{"compound": "SiCl2 adsorbed on the clean Si-Co-Si-terminated CoSi2(111) surface", "system": "undissociated, 0.91 molecules/nm²", "method": "rev-vdW-DF2", "min. d(Si–Co), adsorbate Si to surface Co [angstrom]": 2.20}